DFT results

AlMgSc2 (space group #123) was studied in r2SCAN, where its real dielectric function ε_1(633 nm) equals -4.9 and its Im(ε) at 633 nm equals 13.
Within r2SCAN, LaMg2Sc (space group #123) is found to have a real dielectric function ε_1(633 nm) of -10 and an Im(ε) at 633 nm of 19.
Ga4In (space group #69) was studied in r2SCAN, where its real dielectric function ε_1(633 nm) equals -53 and its Im(ε) at 633 nm equals 22.
In2Pt2Zn (space group #71) was studied in r2SCAN, where its real dielectric function ε_1(633 nm) equals -6.0 and its Im(ε) at 633 nm equals 8.4.
Within r2SCAN, PrNiGe2 (space group Cmcm) is found to have a real dielectric function ε_1(633 nm) of 2.3 and an Im(ε) at 633 nm of 17.
Th2Co (space group C2/m) was studied in r2SCAN, where its real dielectric function ε_1(633 nm) equals -11 and its Im(ε) at 633 nm equals 30.
Within r2SCAN, Y2Cu3ZnGe4 (space group P-4m2) is found to have a real dielectric function ε_1(633 nm) of 4.4 and an Im(ε) at 633 nm of 24.
AgIn4Pd2Rh (space group #166) was studied in r2SCAN, where its real dielectric function ε_1(633 nm) equals -4.9 and its Im(ε) at 633 nm equals 12.
RhSb3Zr5 (space group #193) was studied in r2SCAN, where its real dielectric function ε_1(633 nm) equals 3.3 and its Im(ε) at 633 nm equals 22.
Within r2SCAN, Pt3Zn (space group #139) is found to have a real dielectric function ε_1(633 nm) of -12 and an Im(ε) at 633 nm of 37.
Within r2SCAN, Ba3Ge4In4 (space group #71) is found to have a real dielectric function ε_1(633 nm) of -2.5 and an Im(ε) at 633 nm of 23.
Mg4RhPtGe2 (space group P-6m2) was studied in r2SCAN, where its real dielectric function ε_1(633 nm) equals 3.4 and its Im(ε) at 633 nm equals 18.
Within r2SCAN, Bi2Hf6Pd (space group #189) is found to have a real dielectric function ε_1(633 nm) of -0.82 and an Im(ε) at 633 nm of 21.
Within r2SCAN, AgTiZn (space group #129) is found to have a real dielectric function ε_1(633 nm) of -6.7 and an Im(ε) at 633 nm of 22.
Al2Pd4Sr3 (space group #12) was studied in r2SCAN, where its real dielectric function ε_1(633 nm) equals -7.2 and its Im(ε) at 633 nm equals 7.2.
Within r2SCAN, Bi2PTi4 (space group #140) is found to have a real dielectric function ε_1(633 nm) of 1.0 and an Im(ε) at 633 nm of 22.
SnZr (space group #62) was studied in r2SCAN, where its real dielectric function ε_1(633 nm) equals 3.7 and its Im(ε) at 633 nm equals 17.
Within r2SCAN, Nb5Ta2W5 (space group #12) is found to have a real dielectric function ε_1(633 nm) of -1.9 and an Im(ε) at 633 nm of 23.
Hf2Rh5Sc (space group #55) was studied in r2SCAN, where its real dielectric function ε_1(633 nm) equals 4.5 and its Im(ε) at 633 nm equals 24.
Within r2SCAN, W3Al (space group Cmmm) is found to have a real dielectric function ε_1(633 nm) of 11 and an Im(ε) at 633 nm of 30.
Sc2RuSnC (space group P4/mmm) was studied in r2SCAN, where its real dielectric function ε_1(633 nm) equals 0.51 and its Im(ε) at 633 nm equals 13.
IrZn (space group #187) was studied in r2SCAN, where its real dielectric function ε_1(633 nm) equals -0.63 and its Im(ε) at 633 nm equals 14.
NPtScTi2 (space group #140) was studied in r2SCAN, where its real dielectric function ε_1(633 nm) equals 1.9 and its Im(ε) at 633 nm equals 25.
Within r2SCAN, FeTiZn (space group #107) is found to have a real dielectric function ε_1(633 nm) of 6.6 and an Im(ε) at 633 nm of 23.
Ni4SmSn2 (space group #140) was studied in r2SCAN, where its real dielectric function ε_1(633 nm) equals -1.3 and its Im(ε) at 633 nm equals 15.
Ca2Ga3 (space group Fdd2) was studied in r2SCAN, where its real dielectric function ε_1(633 nm) equals -7.7 and its Im(ε) at 633 nm equals 23.
Within r2SCAN, CaPd2Sr (space group #225) is found to have a real dielectric function ε_1(633 nm) of -11 and an Im(ε) at 633 nm of 11.
Within r2SCAN, NbNiTa (space group #70) is found to have a real dielectric function ε_1(633 nm) of -2.7 and an Im(ε) at 633 nm of 25.
Within r2SCAN, Ag2Au3Ba8 (space group #65) is found to have a real dielectric function ε_1(633 nm) of -4.1 and an Im(ε) at 633 nm of 3.9.
Within r2SCAN, LaSSe (space group #129) is found to have a real dielectric function ε_1(633 nm) of 1.0 and an Im(ε) at 633 nm of 0.91.
Sr3Pt8Ga (space group R3m) was studied in r2SCAN, where its real dielectric function ε_1(633 nm) equals 0.78 and its Im(ε) at 633 nm equals 23.
Within r2SCAN, CrNb2W (space group #123) is found to have a real dielectric function ε_1(633 nm) of 2.1 and an Im(ε) at 633 nm of 27.